First-principles data

PBEsol+DMFT predicts that the (111) surface of Ti6Ga2C (Fm-3m) (4.7 Å film) has a largest lasting magnetic moment of any d shell in the paramagnetic regime of 0.383 Bohr magnetons, a largest instantaneous d-shell moment m_inst of 1.653 Bohr magnetons and a mass enhancement m*/m of 1.305.
PET-OMat-S (machine-learned potential) gives Zr2Sn (P63/mmc) a modulus of rigidity (Hill average) of 49.68 GPa, a polycrystalline Young's modulus (Hill) of 128.0 GPa, an elastic constant C11 of 173.6 GPa, an elastic constant C12 of 84.72 GPa, an elastic constant C13 of 46.07 GPa and an elastic constant C33 of 207.4 GPa.
DFT-HSE06 gives Si₄CSn₃ (Cm, No. 8) a computed band-gap energy of 0.0 eV.
DFT-HSE06 gives Na substituting for Ca in CaHfPd6 (P4/mmm) (1 in 4) an electronic density of states near the Fermi level (within about 0.4 eV) of 0.332 states/eV per atom.
MACE-MPA-0+D3(BJ) (machine-learned potential) gives InAsO4 (I41/amd) a formation energy from the elements of -1.6 eV/atom. When InAsO4 (phase not stated) is measured, the formation enthalpy is -233.8 kcal/mol (298 K).
r²SCAN+D3(BJ) gives the (112̄0) surface of AuBaO₂ (P6₃/mmc, No. 194) (10.5 Å thick film) (remark: doubtful: a missing or small moment may come from starting with too little spin, or none) an electronic density of states near the Fermi level (within about 0.2 eV) of 1.618 states/eV per atom.
vdW-DF-C09 gives the point defect Sb_Ga (q = 0) in GaBAsSb (Pmm2, No. 25) (relative to the pure elements, supercell of 32 atoms) (remark: doubtful: it includes the strain energy of another functional's geometry) a ΔEf of 2.7 eV.
PET-OMat-S (machine-learned potential) gives the point defect Mg_Pt (q = 0) in Bi₂Pt₂HfMg (Fdd2, No. 43) (relative to the pure elements, supercell of 24 atoms) a ΔEf of 3.3 eV.
DFT-r2SCAN predicts that BaSrSn2N4 (I-4) has a lattice parameter a of 6.032 Å, a unit cell dimension c of 7.850 Å, a ρ of 6.028 g/cm3, an average nearest-neighbor distance ⟨dNN⟩ of 2.227 Å and an average distance from Sn to its 4 nearest neighbors of 2.083 Å.
DFT-r2SCAN gives a neutral Zr-on-Ir antisite in ZrNbMoIr (F-43m) (32-atom cell) an average outward breathing displacement of the defect's nearest neighbours of 0.059 Å and a maximum change in position of a host atom of 0.064 Å.
DFT (LDA) predicts that AlInV₄C₂ (P6̄m2, No. 187) has an electronic density of states near the Fermi level (within about 0.4 eV) of 0.621 states/eV per atom.
DFT-HSE06 predicts that the (100) surface of Ag₅SrSe₄ (Immm, No. 71) (6.3 Å thick film) has a work function of 4.6 eV.
rev-vdW-DF2 gives the (112̄0) surface of In₅Te₂SeS₂ (R3̄m, No. 166) (8.3 Å thick film) a work function of 4.4 eV.
r²SCAN+D3(BJ)-ATM predicts that LaSeO₃F (P2₁/m, No. 11) has an average electron effective mass of 2.36 m_e.
TASK gives the point defect Sb_P in Pt₅MgP (P4/mmm, No. 123) (substitution level 1/4) an electronic density of states near the Fermi level (within about 0.4 eV) of 0.373 states/eV per atom.
DFT (LDA) predicts that a sheet of Ti₂ZrTe₆ (P3̄1m, No. 162) (1 monolayer) has an electronic density of states near the Fermi level (within about 0.2 eV) of 0.493 states/eV per atom.
CHGNet 0.3.0 (machine-learned potential) gives the (001) surface of FeAgO₂ (C2/c, No. 15) (5.0 Å thick film) a surface energy γ of 0.4 J/m^2.
HSE06+D3(BJ) predicts that AgNCO (P21/m) has a computed maximum bandgap in the neighbourhood of the Fermi energy of 3.333 eV and a computed HOMO-LUMO energy gap ΔEHL of 3.333 eV.
DFT-r2SCAN predicts that the point defect V_Nb (q = 0) (next to 4 C) in AlNb₃C₂N₂ (P3m1, No. 156) (32-atom supercell) has an electronic density of states near the Fermi level (within about 0.4 eV) of 0.395 states/eV per atom.
DFT-PBEsol gives the point defect Li_Ga (site 1 of 3) in Ga₄PtIr₃Sr₂ (P4̄m2, No. 115) (substitution level 1/16) an electronic density of states near the Fermi level (within about 0.4 eV) of 0.365 states/eV per atom.
DFT-r2SCAN predicts that TiZrSr₂O₆ (I4/m, No. 87) has a lattice parameter a of 5.651 Å, a unit cell dimension c of 8.113 Å, a ρ of 5.260 g/cm3, an average nearest-neighbor distance ⟨dNN⟩ of 2.111 Å and a minimum distance between any two atoms of 1.967 Å.
BLYP predicts that the point defect In_Mg in GaMg₂ (P6₃/mmc, No. 194) (substitution level 1/36) has an electronic density of states near the Fermi level (within about 0.4 eV) of 0.386 states/eV per atom.
DFT (LDA) gives the point defect P_C (site 4 of 6) in Sn₃Si₅C₆Ge₂ (P1, No. 1) (substitution level 1/12) (remark: doubtful: the cells may differ in a second way, such as a distortion that only some of them made, so their differences needn't come from the stated change) an electronic density of states near the Fermi level (within about 0.4 eV) of 0.177 states/eV per atom.
DFT-PBEsol predicts that the point defect Cl_Se (3-fold site) in Sr₂GeSe₄ (Ama2, No. 40) (substitution level 1/16) has a substitution energy of -0.2 eV.